Calculated properties

Compound	Space group	Case	Theory	Remark	Full width at half maximum of the emission band at 300 K for electron capture at charge 0 [eV]
Ga6Ba2O11	Pnnm, #58	potassium-for-barium substitution, 4g site at (0.03, 0.15, 0)	r2SCAN with HSE06 band edges	further charges may be stable	0.68